Calculated properties

r²SCAN run on KMg4PAs2 (P4/mmm, #123), under an applied pressure of 3 GPa (remark: doubtful) finished: electron effective mass = 0.39 m_e